Simulation summary

Crystal & Space group & System & Theory & Result \\
\hline
Li$_{4}$Fe$_{3}$Sn$_{2}$V$_{3}$O$_{16}$ & #1 & Sn-119 Mossbauer data & r²SCAN & mean IS (vs. CaSnO$_{3}$ or SnO$_{2}$) 0.23 mm/s \\
CaFe$_{2}$SnO$_{6}$ & #146 & - & r²SCAN+U shifted to the HSE06 gap & refractive index at 589 nm (E ⊥ c) 2.22; c-axis refractive index at 589 nm 2.16 \\